Computed values

r²SCAN+rVV10 run on CuInTeS (110) surface in I2₁2₁2₁ finished: surface energy = 0.5 J/m2